Computed values

AlGaAg₂Se₄ (I4̄) was studied in r2SCAN+rVV10, where its Eb (hydrogenic donor) equals 22.1 meV, its orbit radius of a donor electron in the hydrogenic model equals 34.9 Å and its static permittivity εs in the screened Coulomb potential of a point charge equals 9.3.
Within r²SCAN, Mg2HgCdS4 (I-42m) is found to have an Eb (hydrogenic donor) of 39.3 meV, an orbit radius of a donor electron in the hydrogenic model of 19.7 Å and a static permittivity εs in the screened Coulomb potential of a point charge of 9.3.
AlNaSe₂ (I4̄2d) was studied in r2SCAN+rVV10, where its Eb (hydrogenic donor) equals 65.8 meV, its orbit radius of a donor electron in the hydrogenic model equals 14.6 Å and its static permittivity εs in the screened Coulomb potential of a point charge equals 7.6.
K₂TeBr₂Cl₄ (I4/m) was studied in r2SCAN+rVV10, where its Eb (hydrogenic donor) equals 293.8 meV, its orbit radius of a donor electron in the hydrogenic model equals 3.6 Å and its static permittivity εs in the screened Coulomb potential of a point charge equals 7.7.
SnMgP₂ (I4̄2d) was studied in r²SCAN, where its Eb (hydrogenic donor) equals 21.6 meV, its orbit radius of a donor electron in the hydrogenic model equals 31.3 Å and its static permittivity εs in the screened Coulomb potential of a point charge equals 10.6.
GaSiTe (R3̄m) was studied in r2SCAN+rVV10, where its Eb (hydrogenic donor) equals 33.0 meV, its orbit radius of a donor electron in the hydrogenic model equals 20.5 Å and its static permittivity εs in the screened Coulomb potential of a point charge equals 10.5.
Within r²SCAN, InMg₂SbN₄ (Pmn2₁) is found to have an Eb (hydrogenic donor) of 28.5 meV, an orbit radius of a donor electron in the hydrogenic model of 26.6 Å and a static permittivity εs in the screened Coulomb potential of a point charge of 9.5.
Within r²SCAN, Ca2Ge7O16 (P-4b2) is found to have an Eb (hydrogenic donor) of 78.8 meV, an orbit radius of a donor electron in the hydrogenic model of 9.7 Å and a static permittivity εs in the screened Coulomb potential of a point charge of 9.5.
MgCd7Te8 (F-43m) was studied in r2SCAN+rVV10, where its Eb (hydrogenic donor) equals 15.2 meV, its orbit radius of a donor electron in the hydrogenic model equals 47.7 Å and its static permittivity εs in the screened Coulomb potential of a point charge equals 9.9.
Be₂Y₂SiO₇ (P4̄2₁m) was studied in LDA, where its Eb (hydrogenic donor) equals 122.2 meV, its orbit radius of a donor electron in the hydrogenic model equals 5.7 Å and its static permittivity εs in the screened Coulomb potential of a point charge equals 10.6.
Within r²SCAN, Ga₇YN₈ (Cm) is found to have an Eb (hydrogenic donor) of 22.8 meV, an orbit radius of a donor electron in the hydrogenic model of 28.9 Å and a static permittivity εs in the screened Coulomb potential of a point charge of 10.9.
Within r2SCAN+rVV10, Sc2O2S (P63/mmc) is found to have an Eb (hydrogenic donor) of 53.6 meV, an orbit radius of a donor electron in the hydrogenic model of 8.2 Å and a static permittivity εs in the screened Coulomb potential of a point charge of 16.1.
TiSn2O4 (P42/mbc) was studied in PBEsol, where its Eb (hydrogenic donor) equals 12.8 meV, its orbit radius of a donor electron in the hydrogenic model equals 11.8 Å, its hydrogenic acceptor binding energy equals 6.2 meV, its hydrogenic acceptor radius equals 23.4 Å and its static permittivity εs in the screened Coulomb potential of a point charge equals 50.6.
Within r²SCAN, Ca₅SrO₆ (P3̄m1) is found to have an Eb (hydrogenic donor) of 68.1 meV, an orbit radius of a donor electron in the hydrogenic model of 7.2 Å and a static permittivity εs in the screened Coulomb potential of a point charge of 14.6.
In2Se2S (I41md) was studied in r2SCAN+rVV10, where its Eb (hydrogenic donor) equals 59.8 meV, its orbit radius of a donor electron in the hydrogenic model equals 15.5 Å and its static permittivity εs in the screened Coulomb potential of a point charge equals 7.9.
chalcopyrite SnMgAs₂ was studied in r2SCAN+rVV10, where its Eb (hydrogenic donor) equals 9.0 meV, its orbit radius of a donor electron in the hydrogenic model equals 67.2 Å and its static permittivity εs in the screened Coulomb potential of a point charge equals 12.0.
Mg₂GeSiN₄ (Pc) was studied in r²SCAN, where its Eb (hydrogenic donor) equals 67.9 meV, its orbit radius of a donor electron in the hydrogenic model equals 12.5 Å and its static permittivity εs in the screened Coulomb potential of a point charge equals 8.5.
Ruddlesden–Popper Sn₂Ba₃O₇ was studied in r²SCAN, where its Eb (hydrogenic donor) equals 24.8 meV, its orbit radius of a donor electron in the hydrogenic model equals 16.9 Å and its static permittivity εs in the screened Coulomb potential of a point charge equals 17.1.
Within r2SCAN+rVV10, MgNa₂Br₂Cl₂ (Cmmm) is found to have an Eb (hydrogenic donor) of 247.0 meV, an orbit radius of a donor electron in the hydrogenic model of 6.1 Å and a static permittivity εs in the screened Coulomb potential of a point charge of 5.1.
Within r²SCAN, CdSiP₂ chalcopyrite is found to have an Eb (hydrogenic donor) of 35.3 meV, an orbit radius of a donor electron in the hydrogenic model of 16.8 Å and a static permittivity εs in the screened Coulomb potential of a point charge of 12.1.
LiNbO3-type SnZnO₃ was studied in r²SCAN, where its Eb (hydrogenic donor) equals 15.9 meV, its orbit radius of a donor electron in the hydrogenic model equals 29.7 Å and its static permittivity εs in the screened Coulomb potential of a point charge equals 15.2.
Within r²SCAN, Sn₂O₃ (P2₁/c) is found to have an Eb (hydrogenic donor) of 69.9 meV, an orbit radius of a donor electron in the hydrogenic model of 9.8 Å and a static permittivity εs in the screened Coulomb potential of a point charge of 10.5.
Within r²SCAN, Ba₄NaB₃N₆ (Im3̄m) is found to have an Eb (hydrogenic donor) of 35.2 meV, an orbit radius of a donor electron in the hydrogenic model of 12.3 Å and a static permittivity εs in the screened Coulomb potential of a point charge of 16.6.
Within r2SCAN+rVV10, ordered CdSe₀.₂S₀.₈ (R3m) is found to have an Eb (hydrogenic donor) of 24.3 meV, an orbit radius of a donor electron in the hydrogenic model of 32.3 Å and a static permittivity εs in the screened Coulomb potential of a point charge of 9.1.
CsBO2 (R-3c) was studied in r²SCAN, where its Eb (hydrogenic donor) equals 245.21 meV, its orbit radius of a donor electron in the hydrogenic model equals 4.8 Å and its static permittivity εs in the screened Coulomb potential of a point charge equals 7.5.
Within r2SCAN+rVV10, AlZn₂AgSe₄ (I4̄2m) is found to have an Eb (hydrogenic donor) of 25.0 meV, an orbit radius of a donor electron in the hydrogenic model of 31.8 Å and a static permittivity εs in the screened Coulomb potential of a point charge of 9.0.
Within r²SCAN, ZnGa2GeN4 (Pmn21) is found to have an Eb (hydrogenic donor) of 28.1 meV, an orbit radius of a donor electron in the hydrogenic model of 25.6 Å and a static permittivity εs in the screened Coulomb potential of a point charge of 10.0.
Within r2SCAN+rVV10, GaInAg₂Te₂Se₂ (C2) is found to have an Eb (hydrogenic donor) of 7.6 meV, an orbit radius of a donor electron in the hydrogenic model of 80.7 Å and a static permittivity εs in the screened Coulomb potential of a point charge of 11.7.
Within r2SCAN+rVV10, Ag2BeSnS4 (I-4) is found to have an Eb (hydrogenic donor) of 34.7 meV, an orbit radius of a donor electron in the hydrogenic model of 22.0 Å and a static permittivity εs in the screened Coulomb potential of a point charge of 9.4.
Within r²SCAN, clinopyroxene MgGeO₃ is found to have an Eb (hydrogenic donor) of 106.0 meV, an orbit radius of a donor electron in the hydrogenic model of 8.6 Å and a static permittivity εs in the screened Coulomb potential of a point charge of 8.0.
In₂Zn₅S₈ (C2) was studied in r²SCAN, where its Eb (hydrogenic donor) equals 40.2 meV, its orbit radius of a donor electron in the hydrogenic model equals 19.8 Å and its static permittivity εs in the screened Coulomb potential of a point charge equals 9.1.
Within r²SCAN, In₂Cd₂O₅ (Ima2) is found to have an Eb (hydrogenic donor) of 14.2 meV, an orbit radius of a donor electron in the hydrogenic model of 37.2 Å and a static permittivity εs in the screened Coulomb potential of a point charge of 13.6.